Si on Hf's site in a stack of monoclinic HfO2(010) between TiN(001) electrodes with 3.7 more O per nm², 3.6 Å from the electrode's outer plane at interface 1, in the monoclinic HfO2, at a site bonded to 6 O, 9.4×10¹³ per cm²
functional: LAK
remark: one site in one model; includes a wider rearrangement of the stack; not checked against measurements
formation energy with electrons exchanged at the electrode Fermi level and atoms exchanged with silicon and hcp hafnium: 2.82 eV